Simulation summary

compound, symmetry, case, theory, remark, result
TiNb5W2Al4, I4mm, +1.2% shear strain between [110] and [001], r²SCAN, without LO-TO splitting, highest-frequency Γ mode without LO–TO splitting 336 cm-1
tetragonal Al3As2Sb, "I-4m2, #119", -, mTASK, -, hole effective mass (harmonic mean over directions) 0.288 m_e
rhombohedral NbPdS2, "R-3m, #166", -, PET-OMat-S (machine-learned potential), without LO-TO splitting, highest-frequency Γ mode without LO–TO splitting 438 cm-1
monoclinic VMoSb4, "Cm, #8", -, PBEsol, -, DOS within ~0.2 eV of E_F 0.572 states/eV per atom; arithmetic mean of the Voigt and Reuss shear moduli 68.78 GPa; Hill Young's modulus E_H 171.0 GPa; isotropic Poisson ratio (VRH) 0.243; isotropic aggregate V_P 4.875 km s⁻¹; transverse elastic wave velocity in the polycrystal 2.840 km s⁻¹